The (100) surface of SrGeO3 in P21/c was studied in DD-RSH-CAM, as a correction to r2SCAN, where its IP (DD-RSH-CAM) equals 9.41 eV and its DD-RSH-CAM electron affinity equals 2.19 eV.

Within DD-RSH-CAM, as a correction to r2SCAN, the (110) surface of SrSi6N8 in Imm2 is found to have an IP (DD-RSH-CAM) of 5.57 eV and a DD-RSH-CAM electron affinity of 0.18 eV.

Within DD-RSH-CAM, as a correction to r2SCAN+rVV10, the (001) surface of Er(OH)Se in P21/m (remark: about 0.7 eV more on a face of like energy; 4f levels left out) is found to have an IP (DD-RSH-CAM) of 5.18 eV and a DD-RSH-CAM electron affinity of 1.55 eV.

A (011) slab of ZnSO4·H2O in C2/c, monoclinic was studied in DD-RSH-CAM, as a correction to r2SCAN+rVV10, where its IP (DD-RSH-CAM) equals 10.90 eV and its DD-RSH-CAM electron affinity equals 1.37 eV.

A (110) slab of ZnGa2GeN4 in Pmn21, orthorhombic (against: GaN) was studied in DD-RSH-CAM, as a correction to r2SCAN+rVV10, where its IP (DD-RSH-CAM) equals 6.78 eV and its DD-RSH-CAM electron affinity equals 3.03 eV.